DFT results

formula & symmetry & case & method & E$_{vac}$ − E$_F$ [eV] \\
\hline
Ho$_2$Au$_2$Sn (001) surface & P4$_2$/mnm, tetragonal & top layer half a plane of Au, then 2 Ho & DFT (r2SCAN) & 3.44 \\
Zr$_6$CN (10$\bar{1}$0) surface & P$\bar{3}$1c, trigonal & top layer half a plane of Zr$_4$N$_2$, then Zr$_4$C & DFT (r2SCAN) & 3.22 \\
vasilite (Pd$_{16}$S$_7$) & - & (111)-oriented surface, top layer S, then Pd & DFT (r2SCAN) & 5.25 \\
Sc$_2$ZrO (10$\bar{1}$0) surface & P6$_3$/mmc, hexagonal & top layer Zr (out of Sc$_2$Zr), then 2 Sc (out of Sc$_2$Zr) and 2 O & DFT (r2SCAN) & 3.51 \\
Mg$_2$PtZn$_3$ (0001) surface & R$\bar{3}$m, rhombohedral & top layer half a plane of Zn, then Mg & DFT (r2SCAN) & 4.14 \\
LaAg$_2$Si$_2$ (001) surface & I4/mmm, tetragonal & top layer Si, then La & DFT (r2SCAN) & 4.74 \\
PtTi$_4$S$_8$ (31$\bar{2}$) surface & C2/m, monoclinic & top layer 2 S, then Ti, Ti, 2 S and 2 S & DFT (r2SCAN) & 5.31 \\
Ti$_3$Se$_4$ (20$\bar{1}$) surface & C2/m, monoclinic & top layer Se, then Se and Ti & DFT (r2SCAN) & 4.39 \\
Fe$_9$Co$_7$ (110) surface & Pm$\bar{3}$m, cubic & top layer Fe$_5$Co$_3$, then Fe$_4$Co$_4$ & DFT (r2SCAN) & 4.93 \\
Sr$_{10}$Bi$_4$O$_3$ (001) surface & I4/mmm, tetragonal & top layer SrBi, then Sr$_2$O & r²SCAN+rVV10 & 2.01 \\
Cr$_3$B$_2$ (110) surface & P4/mbm, tetragonal & top layer Cr, then 2 Cr & DFT (r2SCAN) & 4.97 \\
Ti$_3$Rh$_2$In$_3$ (10$\bar{1}$0) surface & P$\bar{6}$2m, hexagonal & top layer TiIn, then In & DFT (r2SCAN) & 4.13 \\